First-principles data

Formula  Symmetry  System  Functional  Result
β-disilver carbonate  -  -  r²SCAN shifted to the HSE06 gap  long-wavelength refractive index 1.98; high-frequency dielectric constant 3.91; n(589 nm) 2.05; optical anisotropy Δn in the long-wavelength limit 0.157; 589 nm birefringence 0.179; photon energy hν at the 1 per micron onset of direct absorption 2.84 eV
Sr3ZnBi  C2/m  -  HSE06  calculated electronic band gap 0.0 eV
Ca3Ru4Ge4  I-43m  -  r2SCAN  nearest-neighbour bond length d(Ru–Ge) 2.39 Å; nearest-neighbour bond length d(Ca–Ge) 3.10 Å
BaNiPuSe₃  Cmcm  -  r²SCAN+rVV10  absolute value of the spin moment μS at the Ni site (SOC included) 0.71 μ_B; absolute value of the spin moment μS at the Pu site (SOC included) 4.40 μ_B; net spin magnetisation including spin-orbit coupling 3.85 μB per formula unit
La₂PdPtZn₄  Amm2  -  r2SCAN  ħω_p 3.89 eV; r.m.s. Fermi speed 4.96 ×10⁵ m/s; resistivity–mean free path product (ρλ) 17.0 ×10⁻¹⁶ Ω m²; minimum plasma frequency 3.01 eV; largest principal plasma frequency 4.62 eV; resistivity scaling figure of merit ρλ for the best axis 12.6 ×10⁻¹⁶ Ω m²
Ca3Zn2Ga3  Cmcm  -  r2SCAN  stiffness matrix element C44 28.7 GPa; stiffness matrix element C55 41.0 GPa; stiffness matrix element C66 35.5 GPa
Al₇Au₃La  R3̄c  -  r2SCAN  Vzz(La) 3.40 ×10²¹ V/m²; η of the EFG at La 0.00; unsigned quadrupole coupling constant (QCC) of La 17.0 MHz; position of the highest-frequency peak in the lanthanum NQR spectrum 3.63 MHz
B₂GeMgO₆  R3̄  -  r2SCAN  elastic shear modulus 107 GPa; modulus of elasticity in tension 265 GPa; negative ratio of transverse to axial strain 0.24; D_calc 4.10 g/cm^3; bulk modulus (K) 160 GPa; universal anisotropic index 0.88
YSc5Sb6  C2/m  -  r²SCAN+rVV10  nearest-neighbour bond length d(Sc–Sb) 2.89 Å; nearest-neighbour bond length d(Y–Sb) 3.03 Å
Ga₃Rh₂RuZr₃  P6̄2m  -  r2SCAN  ρλ along the worst axis 27.0 ×10⁻¹⁶ Ω m²
InLiO₄Si olivine  -  -  r2SCAN  conduction-band density-of-states effective mass 0.42 m₀; Nc at 300 K 6.8e+18 cm^-3; energy separation to the next conduction band 1.46 eV; hole effective mass 3.8 m₀; valence band DOS mass 8.8 m₀; 300 K effective density of valence-band states NV 6.5e+20 cm^-3
Ga₆Rh₄Sr  P6̄m2  -  r2SCAN  Bader partial charge averaged over Sr sites 1.37 e; Bader partial charge averaged over Rh sites -0.91 e; Bader partial charge averaged over Ga sites 0.38 e
Al₃Mg₂Pt₂  C2/m  -  r2SCAN  ħω_p 5.31 eV; r.m.s. Fermi speed 8.76 ×10⁵ m/s; resistivity–mean free path product (ρλ) 16.8 ×10⁻¹⁶ Ω m²; minimum plasma frequency 3.44 eV; largest principal plasma frequency 6.90 eV; resistivity scaling figure of merit ρλ for the best axis 10.7 ×10⁻¹⁶ Ω m²
Ba2Eu2Sb2O  I4/mmm  121Sb Mössbauer spectrum  r²SCAN+rVV10  Sb isomer shift relative to InSb 1.50 mm/s; e²qQ for Sb 0.32 mm/s; Vzz(Sb) -0.74 ×10²¹ V/m²; η of the EFG at Sb 0.00
GeKLaS₄  P2₁  -  r²SCAN+rVV10  Vzz(K) 0.81 ×10²¹ V/m²; η of the EFG at K 0.31; unsigned quadrupole coupling constant (QCC) of K 1.19 MHz; position of the highest-frequency peak in the potassium NQR spectrum 0.603 MHz; Vzz(La) -7.47 ×10²¹ V/m²; η of the EFG at La 0.67
CsAuS3  C2/c  -  r²SCAN+rVV10  splitting of the top two valence bands 0.00 eV
Pt₆Rh₅Ru  Immm  99Ru Mössbauer spectrum  r2SCAN  chemical isomer shift of Ru relative to ruthenium metal -0.29 mm/s; e²qQ for Ru 0.07 mm/s; Vzz(Ru) 0.86 ×10²¹ V/m²; η of the EFG at Ru 0.72
Br₄Cl₂K₂Pu  C2/m  -  r²SCAN+rVV10 shifted to the HSE06 gap  calculated optical absorption onset relative to Eg 0.12 eV; photon energy hν at the 10 per micron onset of direct absorption 3.62 eV; α at 589 nm (direct transitions only) 0.00 per μm; ideal solar conversion efficiency of a 0.5 micron thick PV cell without phonon-assisted absorption 11.5 %
Br₆CsPbY  P312  -  r²SCAN shifted to the HSE06 gap + spin-orbit coupling  photon energy hν at the 1 per micron onset of direct absorption 3.95 eV; calculated optical absorption onset relative to Eg 0.01 eV; photon energy hν at the 10 per micron onset of direct absorption 4.10 eV; α at 589 nm (direct transitions only) 0.00 per μm; ideal solar conversion efficiency of a 0.5 micron thick PV cell without phonon-assisted absorption 0.0 %
Cl₆Cs₃Rh  C2/m  -  r²SCAN+rVV10 shifted to the HSE06 gap  long-wavelength refractive index 1.76; high-frequency dielectric constant 3.09; n(589 nm) 1.79; optical anisotropy Δn in the long-wavelength limit 0.016; 589 nm birefringence 0.018; Abbe value 27
Bi₂PPt₆  C2/m  -  r2SCAN  ratio of absorption cross-section to particle volume for a small sphere suspended in water at wavelengths of 400 to 700 nm 12 μm²/μm³; ratio of absorption cross-section to particle volume for a small sphere suspended in water at wavelengths of 700 to 1350 nm 4.4 μm²/μm³
AgAlO₄Si  R3c  -  r2SCAN  per-atom electron population of the occupied O(2p) states 5.2; band center ε_2p − E_VBM of occupied O states -3.30 eV
Cu7Se2S2  Cmmm  -  r2SCAN  ratio of absorption cross-section to particle volume for a small sphere suspended in water at wavelengths of 400 to 700 nm 7.1 μm²/μm³; ratio of absorption cross-section to particle volume for a small sphere suspended in water at wavelengths of 700 to 1350 nm 7.5 μm²/μm³
CoCrTi₂  P4/mmm  -  r2SCAN  wavelength of the dip in reflectivity 460 nm; R_min at the reflectivity dip 52 %
AlGa₂O₆V  C2/c  -  r2SCAN  magnetic ordering temperature in the mean-field approximation 311 K; Weiss temperature θW -320 K; spin-wave bandwidth 83 meV; maximum spin-wave velocity 32 km/s; minimum spin-wave velocity 6.9 km/s
AsHf₃Mo₃P₂  P6̄2m  -  r2SCAN  Bader partial charge averaged over Hf sites 1.56 e; Bader partial charge averaged over Mo sites -0.11 e; Bader partial charge averaged over As sites -1.14 e; Bader partial charge averaged over P sites -1.61 e
Mg5Cu6Al  Immm  -  r2SCAN  PDOS(EF) of copper 3d orbitals per eV per atom of Cu 0.053; PDOS(EF) of aluminum 3p orbitals per eV per atom of Al 0.35
Ca₄P₄Si  P4₂/nmc  -  HSE06  calculated minimum direct band gap 1.19 eV; calculated Eg (with SOC) 1.17 eV
Al₃CuLa₄O₁₂  Im3̄m  -  r2SCAN  conduction-band effective mass 8.50 m₀
YAg2GaS4  P1  -  r²SCAN shifted to the HSE06 gap  refractive index at 589 nm at 35° to the c axis 2.61; refractive index at 589 nm in a direction 26° from the a axis 2.68; index of refraction at 589 nm along a principal axis tilted 52° from b 2.73
Sn₂Ta  Fddd  -  r2SCAN  mean interband ε″ (800–2500 nm) 34
In₃Mg₂Pd₃  P6₃/mcm  -  r2SCAN  unscreened free-electron (Drude) plasma energy 4.69 eV; lowest of the three principal unscreened plasma energies 4.62 eV; lowest volume plasmon energy Ep 11.91 eV; −Re(ε)/Im(ε) at a wavelength of 633 nm 0.72; fraction of incident sunlight absorbed by an opaque specimen 31 %; luminous transmittance of a 10 nm thick film 20 %